According to r²SCAN+rVV10 with HSE06 band edges, lithium substituting for lead (LiPb) in rock-salt PbTe (growth conditions giving the lowest defect formation energy) has a formation energy in the +1 charge state with the Fermi level at the valence band maximum of 1.06 eV, a formation energy in the 0 charge state with the Fermi level at the valence band maximum of 0.50 eV and a formation energy in the -1 charge state with the Fermi level at the valence band maximum of 0.50 eV.
At the r²SCAN with HSE06 band edges level, antimony substituting for tellurium (SbTe) in KCu3Te2 (C2/m) (4i site at (0.2, 0, 0.7), under the growth conditions most favorable for the defect) shows a formation energy in the 0 charge state with the Fermi level at the valence band maximum of 0.89 eV and a formation energy in the -1 charge state with the Fermi level at the valence band maximum of 0.92 eV.